DFT results

Within DFT (PBEsol), Ta₃TiCo₁₂ in Immm, orthorhombic is found to have a ΔH_mix relative to TiCo₃ (I4/mmm) and TaCo₃ (I4/mmm) of 1.855 meV/atom, a νH of 0.307, an aggregate compressional wave velocity VP of 5.667 km s⁻¹, a polycrystalline transverse sound velocity of 2.991 km s⁻¹ and a θD from the mean sound velocity of 439.1 K. Within AM05, a V_Al⁰ center (site 2 of 2) in ordered In₀.₂₅Al₀.₇₅N in Amm2, orthorhombic (32-atom cell, from the pure elements) (remark: doubtful: it includes the strain energy of another functional's geometry) is found to have a formation energy E_f of 8.82 eV. The (110) surface of Mg2HfO4 in C2/m (12.6 Å film) was studied in DFT (r2SCAN), where its ionization energy equals 5.83 eV. Within hybrid DFT (HSE06), PbSnSSe in Cm, monoclinic is found to have a closest atom–atom distance of 2.726 angstrom. Within DFT (r2SCAN), a neutral Co vacancy in AuCoO2 in P63/mmc (32-atom cell) (remark: doubtful: the moment doesn't fit the electron count, so bands are partly filled on this k-mesh) is found to have a net magnetic moment of the simulation cell (spin only) of 2.538 Bohr magnetons and a largest local spin magnetic moment μ_spin of 0.456 Bohr magnetons. The (1 0 0) surface of La₅NiTe₂ in Pbam, orthorhombic (12.1 Å film) was studied in DFT (r2SCAN), where its E_vac − EF equals 2.74 eV. Within DFT (r2SCAN), a Geᵢ⁰ center in La₃AgAl₃Ge₂ in P31m, trigonal (27-atom cell, from the pure elements) is found to have a formation energy E_f of 0.66 eV. Within DFT (r2SCAN), the (1 0 0) surface of Hf₂IrSi₂ in Immm, orthorhombic (5.6 Å film) is found to have an E_vac − EF of 4.38 eV.